Formula	Space group	Case	Functional	Remark	Result
GeSi	F-43m	knocked-on germanium atom, bonded to 4 Si, 144-atom cell at 0 K, kicked along [-0.2 -1 -0.57], 29° from pointing at a bonded neighbour, on a line that passes 1.2 Å from the Si atom 2.1 Å ahead, one trajectory after a recoil of 22.6 eV	r2SCAN molecular dynamics	-	kinetic energy of the struck atom (at 58.34 fs) 3.12 eV; kinetic energy of the struck atom (at 88.66 fs) 0.96 eV; kinetic energy of the struck atom (at 133.68 fs) 0.08 eV; kinetic energy of the struck atom (at 198.27 fs) 0.31 eV; kinetic energy of the struck atom (at 295.5 fs) 2.07 eV; kinetic energy of the struck atom (at 444.08 fs) 0.40 eV
silicon nitride (Si3N4)	-	knocked-on nitrogen atom, β-Si3N4 structure, on a threefold axis, bonded to 3 Si, 182-atom cell at 0 K, kicked along [-0.73 0.22 0.51 1], 40° from pointing at a bonded neighbour, on a line that passes 0.4 Å from the Si atom 4.3 Å ahead, one trajectory after a recoil of 15.7 eV	r2SCAN molecular dynamics	-	kinetic energy of the struck atom (at 2.29 fs) 13.76 eV; kinetic energy of the struck atom (at 3.83 fs) 10.83 eV; kinetic energy of the struck atom (at 5.43 fs) 8.09 eV; kinetic energy of the struck atom (at 8.21 fs) 6.62 eV; kinetic energy of the struck atom (at 11.55 fs) 4.91 eV; kinetic energy of the struck atom (at 18.08 fs) 1.67 eV
HfO2	-	recoiling O atom, monoclinic baddeleyite structure, axes a < b < c, β = 99°, bonded to 3 Hf, 192-atom cell at 0 K, kicked about 3° off the line of one of its bonds, towards that neighbour, 3° from pointing at a bonded neighbour, 68° from the c axis, on a line that passes 0.1 Å from the Hf atom 2.0 Å ahead, one trajectory after a recoil of 35.7 eV	r2SCAN molecular dynamics	the pseudopotentials are a few % off in the closest collision	kinetic energy of the struck atom (at 2.71 fs) 28.76 eV; kinetic energy of the struck atom (at 3.82 fs) 17.77 eV; kinetic energy of the struck atom (at 5.66 fs) 0.37 eV; kinetic energy of the struck atom (at 8.57 fs) 20.50 eV; kinetic energy of the struck atom (at 12.55 fs) 24.83 eV; kinetic energy of the struck atom (at 18.55 fs) 13.23 eV
SiO2	-	recoiling O atom, α-quartz structure, bonded to 2 Si, 180-atom cell at 0 K, kicked along [1 -0.75 -0.25 0.2], 66° from pointing at a bonded neighbour, on a line that passes 1.4 Å from the O atom 3.0 Å ahead, one trajectory after a recoil of 17.2 eV	r2SCAN molecular dynamics	may be off, as a trajectory didn't conserve energy well	kinetic energy of the struck atom (at 3.14 fs) 16.30 eV; kinetic energy of the struck atom (at 3.95 fs) 15.89 eV; kinetic energy of the struck atom (at 5.58 fs) 14.95 eV; kinetic energy of the struck atom (at 8.15 fs) 12.98 eV; kinetic energy of the struck atom (at 13.05 fs) 7.92 eV; kinetic energy of the struck atom (at 19.73 fs) 3.86 eV